DFT results

| formula | system | theory | remark | result |
|---|---|---|---|---|
| SiMe3(NMe2) adsorbed on bare θ-TaN(0001), ending in Ta | coverage 1.12 per nm², intact | rev-vdW-DF2 | the same calculation in r2SCAN+rVV10 missed its lab check; the surface is metastable, as it has a lower form; at best metastable, as a reacted form is lower in r2SCAN+rVV10 | adsorption energy (negative if bound) -0.97 eV |
| clean Mo(110) | MoO2Br2 adsorbed on a full inhibitor layer of aniline (bound by aniline → C6H6N* + ½ H2; 2.6 per nm²), 1.54 nm² cell | r2SCAN+rVV10 | the adsorbed precursor has a lower state, perhaps behind a barrier; the inhibitors move aside, over an unknown barrier | shortest distance from the molecule's Mo to an inhibitor's N 2.16 Å; shortest distance from the molecule's O to the surface's Mo 1.90 Å; height of the precursor's Mo above the undisturbed layer's top heavy atom 1.4 Å; net Bader charge of the adsorbed molecule -0.78 e |